First-principles data

Compound & Space group & Case & Method & Remark & Result \\
\hline
AlN & P63mc & periodically ordered alloy containing 1 Y_Al per 8 Al lattice sites, wurtzite structure, neutral Al7YN8 cell of symmetry P3m1, in shear on (10-10) along [-12-10], other stresses relaxed & HSE06 on r2SCAN geometries & not checked against measurements; earlier instabilities weren't tested & theoretical shear strength estimated at the r2SCAN peak-stress strain 13.2 GPa \\
Si & Fd-3m & in shear on (111) along [-1-12], other stresses relaxed & r2SCAN meta-GGA & this method missed its lab check; in r2SCAN an instability sets in before the peak & ideal shear strength (first maximum of the true stress) 13.9 GPa; ratio of ideal shear strength to shear modulus 0.229 \\